r²SCAN ΔSCF on r²SCAN+rVV10 geometries run on β-Si3N4(0001) with 6.0 Si-H and 6.0 NH per nm², O atom (in HO2; bonded to H and O; donating an H bond to N) of reacted O2 (turned into HO2 (with H from the slab, on Si)), θ = 0.67 nm⁻² (remark: not checked against measurements; other products may be lower; less sure, as electrons probably drifted into a level that the hole pulls down) finished: ΔE_B(O 1s) relative to O bound to 2 H in H2O(g) = -2.51 eV, final-state term of ΔBE(O 1s) vs. gas-phase H2O (reference O bonded to 2 H) = -3.33 eV
RPBE at r²SCAN's lattice run on zinc-blende ZnSe (space group F-43m), In on Zn's site next to Li on Zn's site, charge 0, Cs symmetry, local vibrational mode: the 3rd highest of 3, mainly a stretch of Se-Li finished: ω_harm (64-site cell, 1 k-point) = 383 1/cm